Calculated properties

compound & space group & functional & hole mass (harmonic mean over directions) [m_e] & shear modulus (Hill average) [GPa] & Young's modulus (Hill average) [GPa] & highest zone-centre vibration of the computed cell [cm⁻¹] & Poisson's ratio (Hill average) & Vickers hardness (empirical estimate) [GPa] \\
\hline
InAl4P2Sb3 & Cm, #8 & PBEsol & 0.330 & 31.58 & 80.82 & 404.5 & 0.280 & 4.768 \\